Computed values

[r2SCAN meta-GGA] Al8Fe4La (I4/mmm, no. 139): Fermi-level density of states = 0.49 per eV per atom